Within DFT (r2SCAN), the (111̄) IrBa₃O₆ surface (C2/m) (terminated by O over Ba, from the bulk band edges) is found to have an EA of 2.8 eV.
Within hybrid DFT (HSE06), the (112̄0) FeLa₃SiS₇ surface (P6₃) (terminated by a half layer of Fe₂Si₂S₂ over 2 S, from the bulk band edges) is found to have an EA of 3.6 eV.
the (101) C₅H₁₀N₇NaO₂ surface (P1̄) (terminated by H₂O over N, from the bulk band edges) was studied in r2SCAN+rVV10, where its EA equals 1.8 eV.
the (512) Zr₂HfCa₃N₆ surface (C2/m) (terminated by CaZrN2 (out of Zr2HfCa3N6) over Ca2HfZrN4 (out of Zr2HfCa3N6) and Zr2HfCa3N6, from the bulk band edges) was studied in DFT (r2SCAN), where its EA equals 2.7 eV.
the (101̄1) AlGeP surface (P3m1) (terminated by Ge over Al, from the bulk band edges) was studied in hybrid DFT (HSE06), where its EA equals 3.7 eV.
the (010) Y₂As₄O₉ surface (P1̄) (terminated by YO over AsO, from the bulk band edges) was studied in hybrid DFT (HSE06), where its EA equals 2.0 eV.
the (101̄) Sc₂Se₂O₁₀Te surface (P2₁/c) (terminated by a half layer of O over O, O, a half layer of O, 2 O, SeTe, O, Sc₂O₂, Se₂O₂, Sc₂O₂, O, SeTe, 2 O and 2 O, from the bulk band edges) was studied in DFT (r2SCAN), where its EA equals 3.5 eV.
Within DFT (r2SCAN), the (110) surface of NaCdVO4 (Cmcm) (ending in half a plane of Cd over O, from the bulk band edges) is found to have an EA of 2.9 eV.